Formula; Space group; Functional; Remark; net magnetization [μB per atom]
Be4P2S; I-4m2; r2SCAN+rVV10; -; 0.00
Sc2GaB2; Pmmm, orthorhombic; r²SCAN; the magnetic order is undecided; 0.00
Sr3GaO2; Cmcm; r²SCAN; -; 0.00
IrTa2O7; Pnma, orthorhombic; r2SCAN+rVV10; -; 0.00
Pt3HgCd2; Cmcm; r²SCAN; -; 0.00
TaNb2C3; P6_3/mmc, hexagonal; r²SCAN; -; 0.00
Sr2FeAuS4; Pmm2, orthorhombic; r²SCAN; -; 0.00
Ru3H; P6_3/mmc, hexagonal; r²SCAN; -; 0.00
Zr4TaB2; P6_3/mmc, hexagonal; r²SCAN; -; 0.00
Sr3Au2O4; Pnnm, orthorhombic; r²SCAN; -; 0.00
Ag7BiGe3O12; P312, trigonal; r2SCAN+rVV10; -; 0.00
MgSnSe; P3m1, trigonal; r2SCAN+rVV10; -; 0.00